## lutetium silver selenide LuAgSe2 in P-421m, gap: HSE06, wavelength: 589, thickness: 500
r2SCAN with independent particles and HSE06's gap, where absorption reaches 1 per μm results
photon energy at which absorption reaches 1 per μm: 2.43 eV

## barium yttrium gold telluride BaYAuTe3 in Cmcm, gap: HSE06, wavelength: 589, thickness: 500
r2SCAN with independent particles and HSE06's gap, where absorption reaches 1 per μm results
remark: by direct transitions alone, 0.67 eV above the indirect gap
photon energy at which absorption reaches 1 per μm: 1.90 eV

## SrSbS2F in P21/m
r2SCAN+rVV10 with independent particles and HSE06's gap, where absorption reaches 1 per μm results
photon energy at which absorption reaches 1 per μm: 0.78 eV

## sodium copper arsenide Na2CuAs in Cmcm
r2SCAN+rVV10 with independent particles and HSE06's gap, where absorption reaches 1 per μm results
remark: by direct transitions alone, 0.34 eV above the indirect gap
photon energy at which absorption reaches 1 per μm: 1.62 eV

## SbSI in C2/m, gap: own, wavelength: 589, thickness: 500
r2SCAN+D4 with independent particles and r2SCAN+D4's gap, where absorption reaches 1 per μm results
remark: by direct transitions alone, 0.22 eV above the indirect gap
photon energy at which absorption reaches 1 per μm: 1.88 eV

## BiSCl in Pnma
r2SCAN+rVV10 with independent particles and r2SCAN+rVV10's gap, where absorption reaches 1 per μm results
remark: by direct transitions alone, 0.25 eV above the indirect gap
photon energy at which absorption reaches 1 per μm: 2.40 eV

## thallium niobium tungsten oxide TlNbWO6 in Ima2, gap: HSE06, wavelength: 589, thickness: 500
r2SCAN with independent particles and HSE06's gap, where absorption reaches 1 per μm results
photon energy at which absorption reaches 1 per μm: 4.41 eV

## MgGa2Se2S2 in R-3m
r2SCAN+rVV10 with independent particles and HSE06's gap, where absorption reaches 1 per μm results
remark: 1.32 eV above the gap
photon energy at which absorption reaches 1 per μm: 2.35 eV